LaPaN2Te (I4mm) was studied in DFT-r2SCAN, where its root-mean-square displacement of tellurium along the c axis at 298 K equals 0.096 Å and its Te RMS displacement ⊥ c at 298 K equals 0.102 Å.

Within DFT-r2SCAN, cubic Cu6MgO8 (#225) is found to have a pressure coefficient dω/dp of the highest optical phonon of 6.7 cm-1/GPa, a mode gamma of the highest-energy phonon of 1.62, a lowest Grüneisen parameter among modes from 50 cm-1 upward of -0.9 and a B of 148 GPa.

Holes in tetragonal Cu2MoS4 (#111) was studied in r2SCAN + SOC (remark: The undoped crystal's own electrons and holes change the coefficient by 10 μV/K or more up to 10¹⁸ per cm³ at 900 K, and the second set's often at heavier doping and lower temperature too. Those values hang on the gap, and on giving electrons and holes the same relaxation time. r2SCAN usually makes a gap too narrow. HSE06 gives these bands a gap of 1.82 eV), where its Seebeck coefficient (1e+18 cm⁻³ doping, 300 K) equals 595 μV/K, its Seebeck coefficient (1e+19 cm⁻³ doping, 300 K) equals 399 μV/K, its Seebeck coefficient (1e+20 cm⁻³ doping, 300 K) equals 220 μV/K and its Seebeck coefficient (1e+21 cm⁻³ doping, 300 K) equals 91 μV/K.

Within r2SCAN+rVV10, orthorhombic SiTe (#36) (T = 300 K) is found to have a κ_ph of 9.5 W/m-K, a lattice thermal conductivity without isotope scattering of 10 W/m-K, a phonon thermal conductivity for a grain size of 100 nm of 6.5 W/m-K, a thermal diffusivity of the lattice of 7.4 mm²/s, a constant-volume volumetric heat capacity ρc_v of 1.29 MJ/(m³ K) and an anharmonic phonon line width in % of frequency (heat-capacity-weighted average) of 0.77.

Within PBEsol + SOC, orthorhombic Y2Au (#62) is found to have a superconducting gap Δ of 0.066 meV, a London penetration length of 110 nm, a superconducting coherence length of 490 nm, a renormalized Sommerfeld coefficient γ_0(1 + λ_ep) of 9.6 mJ/(K² mol of formula units), a density of states at the Fermi level for both spins of 0.94 per eV per atom and an ω_p of 2.2 eV.

rhombohedral CaIn2As2 (#166) (T = 300 K) was studied in r2SCAN+rVV10, where its lattice thermal conductivity κ_L in the a direction equals 5.7 W/m-K, its LTC along the b-axis equals 5.7 W/m-K and its lattice thermal conductivity along the c axis equals 5.2 W/m-K.

Within DFT-r2SCAN, monoclinic CuAs2O6 (#15) (remark: has imaginary modes; without LO-TO splitting) is found to have a highest optical phonon frequency at Γ of 926 cm⁻¹.

Within DFT-r2SCAN, purple plague (AuAl2) is found to have an ω_p of 7.7 eV, a root mean square electron velocity on the Fermi surface of 1.19 ×10⁶ m/s, a density of states at the Fermi level for both spins of 0.29 per eV per atom, a dimensionless electron–phonon coupling (EPC) strength λ of 0.35, a transport e-ph coupling strength (λ_tr) of 0.33 and a median phonon energy weighted by α_tr²F(ω)/ω of 29 meV.

Within HSE06 + SOC, holes in hexagonal LuAgSi (#189) is found to have a Seebeck coefficient (1e+18 cm⁻³ doping, 900 K) of -10 μV/K, a Seebeck coefficient (1e+19 cm⁻³ doping, 900 K) of -9 μV/K, a Seebeck coefficient (1e+20 cm⁻³ doping, 900 K) of -4 μV/K and a Seebeck coefficient (1e+21 cm⁻³ doping, 900 K) of 53 μV/K.

Within DFT-r2SCAN, orthorhombic PbIn2S4 (#62) (T = 300 K) is found to have a median mean free path of heat carriers of 3.9 nm, a median group velocity of heat-carrying phonons of 1.5 km/s and a median phonon lifetime (heat-carrying modes) of 3.1 ps.

orthorhombic Li3PS4 (#31) was studied in DFT-r2SCAN, where its NN P–S separation equals 2.05 Å and its NN Li–S separation equals 2.39 Å.

BiMgO3 (P21/c) was studied in DFT-r2SCAN, where its cell volume per atom equals 12.8 Å3/atom.

Within r2SCAN+U, rhombohedral CoIn2SnO6 (#146) (T = 600 K) is found to have a phonon thermal conductivity in the a direction inside one 100 nm grain of 3.3 W/m-K, a κ_L along b in a single 100 nm grain of 3.3 W/m-K and a grain-interior phonon thermal conductivity parallel to c at 100 nm grain size of 3.1 W/m-K.

orthorhombic ordered Mg0.5Zn0.5Te (#33) (T = 300 K) was studied in r2SCAN+rVV10, where its κ_ph equals 9.7 W/m-K, its lattice thermal conductivity without isotope scattering equals 10 W/m-K, its phonon thermal conductivity for a grain size of 100 nm equals 3.6 W/m-K, its thermal diffusivity of the lattice equals 7.6 mm²/s, its constant-volume volumetric heat capacity ρc_v equals 1.28 MJ/(m³ K) and its anharmonic phonon line width in % of frequency (heat-capacity-weighted average) equals 1.0.

Within DFT-r2SCAN, ZnTiN2 (I-42d) (remark: signs depend on the cell's orientation) is found to have a d14 of -0.7 pC/N and a d36 of -4.0 pC/N.

monoclinic Au3O2(CO3)2 (#14) was studied in DFT-r2SCAN, where its mean vibrational frequency equals 495 cm⁻¹, its equivalent Debye temperature for the first phonon frequency moment equals 950 K, its largest phonon band gap equals 303 cm⁻¹, its zero-point vibrational energy equals 92.1 meV/atom and its gravimetric heat capacity at constant volume (298 K) equals 0.289 J/(g K).

CoMnAsO6 (C2/c) was studied in r2SCAN+U, where its square root of the per-axis mean-square displacement (MSD) of Co at 298 K equals 0.063 Å, its square root of the per-axis mean-square displacement (MSD) of Mn at 298 K equals 0.053 Å, its square root of the per-axis mean-square displacement (MSD) of As at 298 K equals 0.053 Å and its square root of the per-axis mean-square displacement (MSD) of O at 298 K equals 0.065 Å.

NaSrRhH6 (F-43m) was studied in DFT-r2SCAN, where its vibrational Helmholtz energy A_vib at 50 K equals 143 meV/atom, its vibrational Helmholtz energy A_vib at 100 K equals 142 meV/atom, its vibrational Helmholtz energy A_vib at 200 K equals 134 meV/atom, its vibrational Helmholtz energy A_vib at 298 K equals 121 meV/atom, its vibrational Helmholtz energy A_vib at 600 K equals 57 meV/atom and its vibrational Helmholtz energy A_vib at 1000 K equals -70 meV/atom.

Sr2Ir(OH)8 (P21/c) was studied in r2SCAN and HSE06, where its ω_LO,max equals 3761 cm⁻¹.

rhombohedral ordered GeTe0.5Se0.5 (#160) (T = 300 K) was studied in r2SCAN+rVV10, where its percentage ratio of third-order to harmonic forces under classical thermal sampling equals 19, its 4ph percentage of the scattering rate of heat-carrying modes equals 11 and its off-diagonal contribution to lattice thermal conductivity in percent equals 2.

Electrons in Ir6Sn5B2 (P-62m) was studied in r2SCAN + SOC (remark: The undoped crystal's own electrons and holes change the coefficient by 10 μV/K or more up to 10²¹ per cm³ at 300 K, up to 10²¹ at 600 K and up to 10²¹ at 900 K, and the second set's often at heavier doping and lower temperature too. Those values, of which some even have their sign reversed, hang on the overlap, and on giving electrons and holes the same relaxation time. r2SCAN can close a real gap. HSE06 gives these bands no gap), where its (PF/τ)_max (300 K) equals 0.33 ×10¹⁰ W/(m K² s) and its (PF/τ)_max (600 K) equals 0.0087 ×10¹⁰ W/(m K² s).

monoclinic In(SeO3)F (#11) was studied in DFT-r2SCAN, where its static ε_r equals 7.8.

Within DFT-r2SCAN, Ti2Ru3As2 (R3m) is found to have a square root of the per-axis mean-square displacement (MSD) of Ti at 0 K of 0.040 Å, a square root of the per-axis mean-square displacement (MSD) of Ru at 0 K of 0.032 Å and a square root of the per-axis mean-square displacement (MSD) of As at 0 K of 0.037 Å.

Within r2SCAN+rVV10, monoclinic K2CaThSe4 (#10) (T = 600 K) is found to have a wavenumber below which modes carry 50% of the heat in a polycrystal with 100 nm grains of 56 cm⁻¹ and a wavenumber below which modes carry 90% of the heat in a polycrystal with 100 nm grains of 117 cm⁻¹.

N-type carriers in monoclinic NiP2 (#15) was studied in r2SCAN + SOC (remark: The undoped crystal's own electrons and holes change the coefficient by 10 μV/K or more up to 10¹⁸ per cm³ at 600 K and up to 10¹⁹ at 900 K, and the second set's often at heavier doping and lower temperature too. Those values hang on the gap, and on giving electrons and holes the same relaxation time. r2SCAN usually makes a gap too narrow), where its Seebeck coefficient (1e+18 cm⁻³ doping, 600 K) equals -314 μV/K, its Seebeck coefficient (1e+19 cm⁻³ doping, 600 K) equals -321 μV/K, its Seebeck coefficient (1e+20 cm⁻³ doping, 600 K) equals -161 μV/K and its Seebeck coefficient (1e+21 cm⁻³ doping, 600 K) equals -87 μV/K.

Within HSE06 + SOC, electrons in HfTiO4 (Cmmm) is found to have a (PF/τ)_max (300 K) of 23 ×10¹⁰ W/(m K² s), a (PF/τ)_max (600 K) of 55 ×10¹⁰ W/(m K² s) and a (PF/τ)_max (900 K) of 76 ×10¹⁰ W/(m K² s).

Within r2SCAN+U, monoclinic CrSnF4 (#15) is found to have a vibrational Helmholtz energy A_vib at 50 K of 43 meV/atom, a vibrational Helmholtz energy A_vib at 100 K of 40 meV/atom, a vibrational Helmholtz energy A_vib at 200 K of 24 meV/atom, a vibrational Helmholtz energy A_vib at 298 K of -1 meV/atom, a vibrational Helmholtz energy A_vib at 600 K of -118 meV/atom and a vibrational Helmholtz energy A_vib at 1000 K of -332 meV/atom.

Within r2SCAN+rVV10, In2TeSe2 (I41md) (at 300 K) is found to have a wavenumber below which modes carry 50% of the heat in a polycrystal with 100 nm grains of 26 cm⁻¹ and a wavenumber below which modes carry 90% of the heat in a polycrystal with 100 nm grains of 107 cm⁻¹.

Electrons in LaY2TaO7 (Cmcm) was studied in r2SCAN + SOC, where its (PF/τ)_max (300 K) equals 11 ×10¹⁰ W/(m K² s), its (PF/τ)_max (600 K) equals 19 ×10¹⁰ W/(m K² s) and its (PF/τ)_max (900 K) equals 23 ×10¹⁰ W/(m K² s).

rhombohedral ordered Ga0.25Al1.75O3 (#148) was studied in DFT-r2SCAN, where its mean coefficient of linear thermal expansion at 1000 K equals 8.5 10⁻⁶/K and its mean coefficient of linear thermal expansion at 1300 K equals 8.6 10⁻⁶/K.

orthorhombic SrLaCuTe2S (#63) was studied in HSE06 + SOC, where its ratio of a-axis electrical conductivity to relaxation time at 600 K without doping equals 0.00018 ×10¹⁸ per Ω m s, its ratio of a-axis electrical conductivity to relaxation time at 900 K without doping equals 0.011 ×10¹⁸ per Ω m s, its conductivity-to-relaxation-time ratio (undoped, b direction, 600 K) equals 9e-05 ×10¹⁸ per Ω m s, its conductivity-to-relaxation-time ratio (undoped, b direction, 900 K) equals 0.0055 ×10¹⁸ per Ω m s, its intrinsic c-axis conductivity normalised by the relaxation time τ at 600 K equals 5e-05 ×10¹⁸ per Ω m s and its intrinsic c-axis conductivity normalised by the relaxation time τ at 900 K equals 0.0028 ×10¹⁸ per Ω m s.

rhombohedral KLi6BiO6 (#166) was studied in DFT-r2SCAN, where its high-frequency dielectric constant equals 3.42, its ionic permittivity equals 6.08, its refractive index (RI) equals 1.85, its linear birefringence equals 0.008, its reflectance in the transparent region below the gap equals 0.089 and its high-frequency polarizability α_∞ equals 15.8 Å³ per formula unit.